Calculated properties

formula & symmetry & method & remark & result & lab value \\
\hline
hexagonal Hf$_{9}$Cr$_{4}$Fe & No. 194 & r²SCAN & - & largest atom-resolved magnetic moment 2.92 μB; net magnetization 0.21 T; magnitude of the spin polarization at the Fermi level 38 %; energy by which FM order is favored over the best competing order -288 meV per magnetic atom & - \\
rhombohedral Ag$_{6}$CrCl$_{12}$ & No. 148 & r²SCAN & the magnetic order is undecided & largest atom-resolved magnetic moment 2.67 μB; net magnetization 0.07 T; magnitude of the spin polarization at the Fermi level 14 %; energy by which FM order is favored over the best competing order -3 meV per magnetic atom & - \\
MnCo & R-3m & r²SCAN & the magnetic order is undecided & largest atom-resolved magnetic moment 3.37 μB; net magnetization 0.00 T; magnitude of the spin polarization at the Fermi level 0.00 %; energy by which FM order is favored over the best competing order -4 meV per magnetic atom & - \\
trigonal Al$_{4}$V$_{2}$O$_{9}$ & No. 165 & r2SCAN+U & - & largest atom-resolved magnetic moment 1.53 μB; net magnetization 0.00 T; energy by which FM order is favored over the best competing order -2 meV per magnetic atom & - \\
Ba2NiTeO6 & R-3m & r²SCAN & - & largest atom-resolved magnetic moment 1.61 μB; net magnetization 0.00 T; energy by which FM order is favored over the best competing order -22 meV per magnetic atom & - \\
cubic Ba$_{8}$O$_{7}$ & No. 225 & optB86b-vdW & the magnetic order is undecided & largest atom-resolved magnetic moment 0.04 μB; net magnetization 0.04 T; magnitude of the spin polarization at the Fermi level 3 % & - \\
monoclinic iron(II) titanate (FeTiO$_{3}$) & No. 9 & r2SCAN+U & - & largest atom-resolved magnetic moment 3.40 μB; net magnetization 0.00 T; energy by which FM order is favored over the best competing order -22 meV per magnetic atom & FeTiO3 (ilmenite, R-3): ordered moment 4 μB (for Fe) \\
triclinic Ta$_{7}$(P$_{2}$O$_{7}$)$_{8}$ & No. 2 & r²SCAN & the magnetic order is undecided & largest atom-resolved magnetic moment 0.36 μB; net magnetization 0.03 T; energy by which FM order is favored over the best competing order 3 meV per magnetic atom & - \\
monoclinic FeCoSi$_{2}$ & No. 4 & r²SCAN & - & largest atom-resolved magnetic moment 0.74 μB; net magnetization 0.28 T; magnitude of the spin polarization at the Fermi level 43 %; energy by which FM order is favored over the best competing order 24 meV per magnetic atom & - \\
monoclinic Co$_{3}$(C$_{2}$O$_{4}$)(SeO$_{3}$)$_{2}$ & No. 12 & r2SCAN+rVV10 & - & largest atom-resolved magnetic moment 2.55 μB; net magnetization 0.00 T; energy by which FM order is favored over the best competing order -48 meV per magnetic atom & - \\
tetragonal FeIr$_{4}$ & No. 87 & r²SCAN & - & largest atom-resolved magnetic moment 3.19 μB; net magnetization 0.00 T; magnitude of the spin polarization at the Fermi level 0.00 %; energy by which FM order is favored over the best competing order -24 meV per magnetic atom & - \\
rhombohedral Sc$_{3}$C & No. 166 & r²SCAN & - & largest atom-resolved magnetic moment 0.67 μB; net magnetization 0.00 T; magnitude of the spin polarization at the Fermi level 0.00 %; energy by which FM order is favored over the best competing order -30 meV per magnetic atom & - \\
MoPt2-type VPt$_{2}$ & - & r²SCAN & - & largest atom-resolved magnetic moment 1.10 μB; net magnetization 0.00 T; magnitude of the spin polarization at the Fermi level 0.00 %; energy by which FM order is favored over the best competing order -49 meV per magnetic atom & - \\
tetragonal Mg$_{30}$CoAlO$_{32}$ & No. 123 & r2SCAN+U & the magnetic order is undecided & largest atom-resolved magnetic moment 1.83 μB; net magnetization 0.04 T; energy by which FM order is favored over the best competing order 0.0 meV per magnetic atom & - \\
orthorhombic CePdIn$_{4}$ & No. 63 & r²SCAN & the magnetic order is undecided & largest atom-resolved magnetic moment 1.05 μB; net magnetization 0.00 T; magnitude of the spin polarization at the Fermi level 0.00 % & - \\
tetragonal Cu$_{2}$ZrAl & No. 123 & r²SCAN & the magnetic order is undecided & largest atom-resolved magnetic moment 0.35 μB; net magnetization 0.00 T; magnitude of the spin polarization at the Fermi level 0.00 %; energy by which FM order is favored over the best competing order -4 meV per magnetic atom & - \\
orthorhombic La$_{3}$Mg$_{4}$Si$_{4}$ & No. 71 & r²SCAN & - & largest atom-resolved magnetic moment 0.13 μB; net magnetization 0.05 T; magnitude of the spin polarization at the Fermi level 2 %; energy by which FM order is favored over the best competing order 8 meV per magnetic atom & - \\
trigonal TiIr$_{3}$Al$_{2}$ & No. 164 & r²SCAN & the magnetic order is undecided & largest atom-resolved magnetic moment 0.29 μB; net magnetization 0.13 T; magnitude of the spin polarization at the Fermi level 70 %; energy by which FM order is favored over the best competing order 3 meV per magnetic atom & - \\
rhombohedral La$_{8}$Co$_{3}$ & No. 148 & r²SCAN & the magnetic order is undecided & largest atom-resolved magnetic moment 0.15 μB; net magnetization 0.02 T; magnitude of the spin polarization at the Fermi level 1 %; energy by which FM order is favored over the best competing order 1 meV per magnetic atom & - \\
tetragonal Y$_{4}$CBi$_{2}$ & No. 139 & r2SCAN+rVV10 & the magnetic order is undecided & largest atom-resolved magnetic moment 0.08 μB; net magnetization 0.05 T; magnitude of the spin polarization at the Fermi level 27 %; energy by which FM order is favored over the best competing order 1 meV per magnetic atom & - \\
τ-Hf$_{2}$Co$_{21}$B$_{6}$ & - & r²SCAN & - & largest atom-resolved magnetic moment 2.13 μB; net magnetization 1.10 T; magnitude of the spin polarization at the Fermi level 61 %; energy by which FM order is favored over the best competing order 20 meV per magnetic atom & - \\
triclinic Ba$_{2}$Ru$_{7}$O$_{18}$ & No. 2 & r²SCAN & - & largest atom-resolved magnetic moment 1.20 μB; net magnetization 0.00 T & - \\
hexagonal Sc$_{10}$Ge$_{3}$Te$_{3}$ & No. 189 & r²SCAN & - & largest atom-resolved magnetic moment 0.38 μB; net magnetization 0.11 T; magnitude of the spin polarization at the Fermi level 11 %; energy by which FM order is favored over the best competing order 7 meV per magnetic atom & - \\
hexagonal LiEuSn & No. 187 & r²SCAN & the magnetic order is undecided & largest atom-resolved magnetic moment 6.85 μB; net magnetization 0.00 T; magnitude of the spin polarization at the Fermi level 0.00 %; energy by which FM order is favored over the best competing order -12 meV per magnetic atom & - \\